Calculated properties

compound, theory, remark, "substitution energy (S taken from gaseous H2S minus H2, N returned to gaseous NH3 minus 3/2 H2) [eV]"
S in place of one N atom 4.3 Å below the TiN(100) surface, BEEF-vdW on rescaled rev-vdW-DF2 geometries, the same calculation in rev-vdW-DF2 missed its lab check on pure metals, 2.42